Simulation summary

formula & system & method & remark & result \\
\hline
alpha-gallium nitride & Os-on-Ga substitution (OsGa), total magnetic moment 1 μB for q = +2 and 0 μB for q = +1 & DD-r²SCAN + one-dimensional multiphonon theory with HSE06 coupling & from an extrapolated curve; other routes probably dominate; such values missed their lab check badly, and real capture can be far faster & hole capture cross-section σ_p at 300 K via direct multiphonon emission, defect charge q = +1 before capture 4.8e-23 cm² \\
gaseous Ti(NH2)2(NMe2)2 & name: diamidobis(dimethylamido)titanium & binary-encounter-Bethe (BEB) theory on Hartree-Fock orbitals with an ωB97M-V threshold & not checked against measurements; Hartree-Fock's electronic state may differ from DFT's & total electron ionization cross section at 50 eV 22.7 Å²; total electron ionization cross section at 70 eV 24.2 Å²; total electron ionization cross section at 100 eV 23.8 Å²; total electron ionization cross section at 200 eV 19.2 Å²; total electron ionization cross section at 500 eV 11.4 Å²; total electron ionization cross section at 1000 eV 6.92 Å² \\
polar o-phase (Pca21) ZrO2 (111) film with 5 layers of metal ions and vacuum on both sides & polarization along c, H2O adsorbed on both sides, 5 per side per 46 Å² surface cell & one-shot HSE06 on r²SCAN+rVV10 orbitals and geometries & the same calculation in r2SCAN+rVV10 missed its lab check; includes the effect of the field from its faces' net charge & average adsorption energy E_ads per H2O molecule, referenced to the clean slab (negative if favourable) -0.873 eV \\
amorphous Ta2O5 with 4.7 OH per 100 Å² of surface & reaction O-H* + HfCp(OMe)3 → O-Hf(OMe)3* + CpH (HfCp(OMe)3 = (cyclopentadienyl)trimethoxohafnium), A = 1.27 nm², P = 10 Pa & transition-state theory on rev-vdW-DF2//r²SCAN+rVV10 & this method missed its lab check on sticking probabilities; includes a rearrangement of the surface; one patch of a glass that a learned potential made; the slab has a lower form; with estimated vibrations & base-10 logarithm of the per-site net rate in s⁻¹ at 150 °C, assuming no competing reactions 3.9; base-10 logarithm of the per-site net rate in s⁻¹ at 250 °C, assuming no competing reactions 2.3; base-10 logarithm of the per-site net rate in s⁻¹ at 350 °C, assuming no competing reactions 0.9; base-10 logarithm of the per-site net rate in s⁻¹ at 450 °C, assuming no competing reactions -0.1 \\